DFT results

## ScIn3O6 in R3, biaxially strained by +0.8% in the (0001) plane
LAK results
average electron effective mass: 0.29 m_e

## LiAgS in P4/nmm
PBEsol results
average electron effective mass: 0.17 m_e

## CdAl2O4 in Imma
PBEsol results
average electron effective mass: 0.29 m_e

## high tridymite (SiO2)
r2SCAN results
average electron effective mass: 0.60 m_e
measured: SiO2 (amorphous): electron mass = 0.5 m_e (film, tunnelling effective mass, thermally grown thin oxide, Fowler-Nordheim tunnelling)

## LiBiF6 in R-3
PBE results
average electron effective mass: 1.23 m_e

## AlB3N4 in Imm2
GFN1-xTB (tight binding) results
remark: doubtful: it relaxed to a cell whose proportions differ from the given one's by over 8%
average electron effective mass: 1.22 m_e

## Zn6MoWN8 in Pm
r2SCAN results
average electron effective mass: 1.50 m_e

## α-Ge3N4
PBEsol results
average electron effective mass: 0.25 m_e

## trirutile-type NiTa2O6
PBEsol results
average electron effective mass: 1.05 m_e

## RbSrI3 in Pnma
PBE results
average electron effective mass: 0.29 m_e

## BaAl2HfO6 in R32
PBE results
average electron effective mass: 0.55 m_e

## SnSi3O8 in Immm
BLYP results
average electron effective mass: 0.33 m_e

## HfZr3SSe7 in P3m1
GLLB-SC results
average electron effective mass: 0.51 m_e

## GeSi9 in R3m
GFN1-xTB (tight binding) results
average electron effective mass: 0.33 m_e

## Mg5SeTe4 in R3m
PBEsol results
average electron effective mass: 0.20 m_e

## GeSiS2Se2 in C2
PBEsol results
average electron effective mass: 0.53 m_e